compound, method, remark, result
Ti3O(10-10) deposited on Nb3Si2(110), r2SCAN+rVV10, -, work of separation (WoS) 4.05 J/m²; minimum interfacial distance 2.15 angstrom; work function of the film minus that of the substrate -1.26 eV
"HfSiO4 with a crystalline Nb3WC4 overlayer, interfacial oxygen 2 nm⁻²", r²SCAN, a learned potential made the glass, work function of the separated electrode 5.448 eV; work of adhesion Wad for rigid separation 1.809 J/m²